First-principles data

Within r2SCAN + SOC, electrons in C6H8BKN4 in Cmc21 is found to have a highest power factor over relaxation time (300 K) of 6.2 ×10¹⁰ W/(m K² s), a highest power factor over relaxation time (600 K) of 12 ×10¹⁰ W/(m K² s) and a highest power factor over relaxation time (900 K) of 16 ×10¹⁰ W/(m K² s).

Holes in Bi6TiO8(PO4)2 in C2 was studied in HSE06 + SOC, where its highest power factor over relaxation time (300 K) equals 12 ×10¹⁰ W/(m K² s), its highest power factor over relaxation time (600 K) equals 18 ×10¹⁰ W/(m K² s) and its highest power factor over relaxation time (900 K) equals 21 ×10¹⁰ W/(m K² s).